r2SCAN on HSE06 geometries run on baddeleyite (zirconia), H interstitial paired with Sc at the Zr position (H_i–Sc_Zr), charge -1, spin 1/2, about C1 symmetry, nucleus: Zr with 7 O at 2.09 to 2.26 Å, 3.35 Å from the atom with the most spin (remark: hardly checked against measurements for such a metal; this charge is never the stable one; much of the isotropic part may be the PAW potential's error; the isotropic part is numerically unsure by about 3 MHz; the orbital term is left out, and may be large; the isotropic part lacks core polarization; in a test radical the isotropic part was over 25% off the all-electron value) finished: a_iso(⁹¹Zr) = 24.0 MHz